Task: estimate the r²SCAN result for Rb2P5N (space group Fmmm, #69).
Answer: calculated electronic band gap 1.0 eV

Task: estimate the GGA-PBEsol result for NbAu2 (space group P6/mmm, #191) (at 8 GPa).
Answer: frequency of the lowest Γ-point optical mode (negative values denote imaginary frequencies) 58.77 1/cm

Q: What does r²SCAN give for LaB2C2 (space group I4/mcm, #140) (on the lattice of YB2C2)?
A: The electronic DOS in a window of about ±0.2 eV centered on the Fermi energy is 0.155 states/eV per atom.

Task: estimate the optPBE-vdW result for Nb2Pd (space group I4/mcm, #140) (-2.4% biaxial strain in the (001) plane).
Answer: frequency of the lowest Γ-point optical mode (negative values denote imaginary frequencies) 82.82 1/cm

Q: What does DFT-LDA give for TiIrRuSn (space group I-4m2, #119)?
A: The frequency of the lowest Γ-point optical mode (negative values denote imaginary frequencies) is 132.4 1/cm.

Task: estimate the BEEF-vdW result for Hf2WPd (space group P4/mmm, #123).
Answer: B_0 158 GPa

Q: What does HSE give for MnAu4 (space group I4/m, #87)?
A: The average volume per atom is 17 Å3/atom.

Task: estimate the non-SCC DFTB (tight binding) result for gamma-silicon nitride (+3% biaxial strain in the (111) plane, other dimensions held).
Answer: frequency of the lowest Γ-point optical mode (negative values denote imaginary frequencies) -410.0 1/cm

Task: estimate the HISS result for Rh3PtGa2 (space group P2/m, #10) (+3% biaxial strain in the (001) plane).
Answer: average volume per atom 14 Å3/atom

Task: estimate the r2SCAN+D3(BJ) result for fluorine (space group I4/m, #87) (at 0.5 GPa) (remark: doubtful).
Answer: unit-cell parameter a 8.904 Å, length of lattice vector c 2.967 Å, avg. NN distance r_NN 1.400 Å, smallest first-neighbour distance of fluorine 1.400 Å, first-shell F bond distance (max.) 1.400 Å and ΔV/V -6.964 %

Task: estimate the PET-OMAD-S (machine-learned potential) result for BeCu2GeTe4 (space group I-42m).
Answer: B_0 56 GPa

Task: estimate the vdW-DF3-opt1 result for SrHgAsI (space group R-3m, #166) (remark: without LO-TO splitting).
Answer: ω_max(Γ) 163 1/cm

Task: estimate the r2SCANh result for In2AlGaTe2Se2 (space group P1, #1) (remark: doubtful: it includes the strain energy of another functional's geometry).
Answer: formation energy referenced to the Cm phases of In2AlGaSe4 and In2AlGaTe4 5.111 meV per atom

Task: estimate the r²SCAN result for Ti3AgGa2 (space group P4/mmm, #123) (remark: without LO-TO splitting).
Answer: ω_max(Γ) 268 1/cm

Q: What does TM give for PdPtH6 (space group R-3, #148) (+1.6% biaxial strain in the (10-10) plane)?
A: The average volume per atom is 8 Å3/atom.

Task: estimate the DFT-LDA result for Nb5Ir (space group Cmmm).
Answer: average volume per atom 17 Å3/atom